At the r2SCAN+rVV10 level, ErYNCl3 (space group C2/m) shows a b-axis hole mass mh,b of 0.87 m_0.
According to r2SCAN+rVV10, Na3PuBr7 (space group No. 8) has a mh* along [101] of 0.96 m_0 and a b-axis hole mass mh,b of 30 m_0.
According to r2SCAN+rVV10, rubidium dibromoiodide (space group No. 194) has a valence-band hole effective mass within the ab plane of 6.4 m_0 and a c-axis hole mass mh,c of 1.5 m_0.
At the r2SCAN meta-GGA level, lithium niobite (space group No. 194) shows a valence-band hole effective mass within the ab plane of 0.54 m_0 and a c-axis hole mass mh,c of 2.0 m_0.
According to r2SCAN+rVV10, BaAgCrTe3 (space group No. 11) has a b-axis hole mass mh,b of 0.20 m_0, an effective mass of holes normal to the (100) plane of 0.93 m_0 and a c-axis hole mass mh,c of 1.6 m_0.
At the r2SCAN+U level, tetragonal sodium cobalt pyrophosphate shows a valence-band hole effective mass within the ab plane of 6.7 m_0.
At the r2SCAN+rVV10 level, C10H14Cl6N4Sn (space group No. 2) shows an effective mass of holes in a direction inclined at 15° to [110] of 9.4 m_0, an effective mass of holes in a direction inclined at 17° to [1−10] of 20 m_0 and a hole effective mass mh* at 17° from the (001) normal of 29 m_0.
According to r2SCAN meta-GGA, CsCO2F (space group No. 11) has a hole effective mass mh* at 4° from [100] of 16 m_0 and a b-axis hole mass mh,b of 17 m_0.
According to r2SCAN+U, Zn(VO)2(PO4)2 (space group Fdd2) has a c-axis hole mass mh,c of 3.6 m_0, a hole eff. mass (a direction) of 14 m_0 and a b-axis hole mass mh,b of 34 m_0.
According to r2SCAN+U, CrPaO4 (space group Pbcn) has a hole eff. mass (a direction) of 5.5 m_0, a c-axis hole mass mh,c of 10 m_0 and a b-axis hole mass mh,b of 16 m_0.
According to r2SCAN+rVV10, FrRbSb3 (space group No. 69) has a hole eff. mass (a direction) of 0.24 m_0, a b-axis hole mass mh,b of 0.35 m_0 and a c-axis hole mass mh,c of 0.89 m_0.
According to r2SCAN meta-GGA, Na3AlF7 (space group No. 2) has an effective mass of holes in a direction inclined at 5° to [111] of 4.5 m_0, an effective mass of holes in a direction inclined at 11° to [01−1] of 18 m_0 and a hole effective mass mh* at 15° from [100] of 38 m_0.
According to r2SCAN+rVV10, Cs3Cd2Br3Cl4 (space group No. 71) has a b-axis hole mass mh,b of 0.78 m_0 and a hole eff. mass (a direction) of 28 m_0.
At the r2SCAN+U level, Bi2NiInO6 (space group No. 7) shows an effective hole mass along the ab-plane normal of 3.3 m_0, a b-axis hole mass mh,b of 5.0 m_0 and a hole eff. mass (a direction) of 11 m_0.
At the r2SCAN meta-GGA level, SrLaNpO6 (space group No. 163) shows a valence-band hole effective mass within the ab plane of 9.8 m_0 and a c-axis hole mass mh,c of 1.5 m_0.
At the r2SCAN meta-GGA level, K2Np3TiO12 (space group No. 166) shows a valence-band hole effective mass within the ab plane of 49 m_0.
At the r2SCAN meta-GGA level, KNaEuTaO5 (space group No. 129) shows a valence-band hole effective mass within the ab plane of 3.9 m_0.
According to r2SCAN+rVV10, LiBiSnCl6 (space group No. 163) has a valence-band hole effective mass within the ab plane of 0.78 m_0 and a c-axis hole mass mh,c of 0.93 m_0.
According to r2SCAN meta-GGA, rubidium tetraperoxomolybdate(VI) (space group No. 14) has an effective hole mass along the ab-plane normal of 24 m_0, a b-axis hole mass mh,b of 34 m_0 and a hole eff. mass (a direction) of 42 m_0.
At the r2SCAN meta-GGA level, SrBeGeO4 (space group No. 82) shows a valence-band hole effective mass within the ab plane of 4.7 m_0 and a c-axis hole mass mh,c of 4.5 m_0.
At the r2SCAN+rVV10 level, C17H16N2O4S (space group No. 2) shows a mh* along [101] of 1.6 m_0, an effective mass of holes in a direction inclined at 25° to [10−1] of 4.4 m_0 and a hole effective mass mh* at 2° from the b* axis of 35 m_0.
According to r2SCAN+rVV10, RbGd2AgS4 (space group Cmcm) has a hole eff. mass (a direction) of 0.42 m_0, a c-axis hole mass mh,c of 1.5 m_0 and a b-axis hole mass mh,b of 6.2 m_0.
At the r2SCAN+rVV10 level, Ra2ZnSb2 (space group No. 72) shows a c-axis hole mass mh,c of 0.39 m_0, a hole eff. mass (a direction) of 0.49 m_0 and a b-axis hole mass mh,b of 2.1 m_0.
At the r2SCAN+U level, NaLaNiWO6 (space group No. 11) shows a c-axis hole mass mh,c of 2.4 m_0, a b-axis hole mass mh,b of 7.0 m_0 and a hole eff. mass (a direction) of 14 m_0.
At the r2SCAN+U level, MnTi3O8 (space group No. 186) shows a valence-band hole effective mass within the ab plane of 6.7 m_0 and a c-axis hole mass mh,c of 3.5 m_0.
At the r2SCAN meta-GGA level, EuMnSbF (space group No. 129) shows a valence-band hole effective mass within the ab plane of 46 m_0.
At the r2SCAN+rVV10 level, CsRb3Br4 (space group No. 65) shows a c-axis hole mass mh,c of 2.7 m_0, a hole eff. mass (a direction) of 2.9 m_0 and a b-axis hole mass mh,b of 4.4 m_0.
At the r2SCAN+rVV10 level, CsHfPS5 (space group No. 2) shows an effective mass of holes in a direction inclined at 17° to [1−1−1] of 2.3 m_0, an effective mass of holes in a direction inclined at 14° to [11−1] of 2.9 m_0 and an effective mass of holes in a direction inclined at 17° to [101] of 4.7 m_0.
According to r2SCAN+rVV10, CaCeAg2Cl8 (space group No. 10) has a b-axis hole mass mh,b of 1.1 m_0 and an effective mass of holes in a direction inclined at 11° to [101] of 12 m_0.
According to r2SCAN+rVV10, C24H20Cl2N4 (space group P-1) has a hole effective mass mh* at 7° from [100] of 0.97 m_0, an effective mass of holes in a direction inclined at 8° to [01−1] of 4.3 m_0 and a hole effective mass mh* at 27° from [010] of 20 m_0.
According to r2SCAN+U, SrCr2O4 (space group No. 59) has a hole eff. mass (a direction) of 2.4 m_0, a b-axis hole mass mh,b of 13 m_0 and a c-axis hole mass mh,c of 25 m_0.
According to r2SCAN+rVV10, Rb3NaCu2Cl8 (space group No. 12) has a b-axis hole mass mh,b of 0.81 m_0 and a c-axis hole mass mh,c of 36 m_0.